Computed values

Li2Ba2NpS5 [C2/m] | HSE06 | calculated energy gap 2.66 eV
PtTe2I [C2/m] | r2SCAN+rVV10 | calculated energy gap 0.00 eV
NaTlPuCl6 [P-31c] | r2SCAN+rVV10 | calculated energy gap 0.99 eV
HfSe [P-6m2] | HSE06 | calculated energy gap 0.00 eV
MgO6H12I8 [P-1] | r2SCAN+rVV10 | calculated energy gap 1.46 eV
C6H8CdN10O4 [C2/c] | HSE06 | calculated energy gap 5.72 eV
RuRh2 [C2/m] | r2SCAN | calculated energy gap 0.00 eV
PbTi4S8 [R-3m] | HSE06 | calculated energy gap 0.00 eV